First-principles data

Compound & Space group & Case & Functional & Result \\
\hline
sodium octafluoroprotactinate(V) & I4/mmm, tetragonal & Ba$_\text{Na}$ defect (site 1 of 2), 1 in 6 & DFT-PBEsol & net μ$_{spin}$ per cell 1 μ_B; largest local magnetic moment (spin contribution) 0.445 μ_B \\
Cd$_{2}$HgSSe$_{2}$ & Imm2, orthorhombic & - & DFT-PBEsol & atomic volume 27.2 Å³/atom \\
monoclinic silver carbonate & - & (0 0 1) face, 9.8 Å film & DFT-PBEsol & avg. NN distance r$_{NN}$ 1.562 Å; film thickness measured between the outermost atomic centers 8.712 Å; minimum distance between any two atoms 1.275 Å \\
LiMnAs & P4/nmm, tetragonal & Li$_\text{As}$ (q = 0) defect, 24-atom cell & DFT-PBEsol & mean outward NN displacement Δr around the defect 0.041 Å; maximum atomic displacement in the host lattice 0.186 Å \\